First-principles data

F5 O1 Pb2 (C2/m) | GGA-PBEsol | harmonic mean of the directional hole effective masses 1.345 m0
CdSn3O4 (Cm) | PW91 | harmonic mean of the directional hole effective masses 0.676 m0
Na4AuCuP2 (C2/m), +3% biaxial strain in the (100) plane, other dimensions held | GGA-PBE | harmonic mean of the directional hole effective masses 0.496 m0 | ΔE vs. the undeformed cell 7.302 meV per atom | average in-plane normal stress (+ tensile, − compressive) 1.827 GPa
Ge2 Hf1 O8 Zr1 (I-4), (001) plane strained biaxially by -0.8% | GGA-PBE (remark: doubtful) | harmonic mean of the directional hole effective masses 1.480 m0